r2SCAN run on CdCu8Mg7P8 (space group No. 115) finished: net magnetic moment = 0.0 μB per atom
r²SCAN+rVV10 run on Gd2O8Rb4SrTh (space group No. 12) finished: net magnetic moment = 0.0 μB per atom
r2SCAN run on AlFe2V (space group No. 216) finished: net magnetic moment = 0.8 μB per atom
r2SCAN run on Al3Gd (space group No. 221) finished: net magnetic moment = 0.0 μB per atom
r²SCAN+rVV10 run on BeTe4Zn3 (space group No. 156) finished: net magnetic moment = 0.0 μB per atom
r²SCAN+rVV10 run on AsCs2PSi (space group No. 12) finished: net magnetic moment = 0.0 μB per atom
r2SCAN run on MnCo2Al4 (space group R-3m) finished: net magnetic moment = 0.0 μB per atom
r2SCAN run on Ru4SeS7 (space group R-3) finished: net magnetic moment = 0.0 μB per atom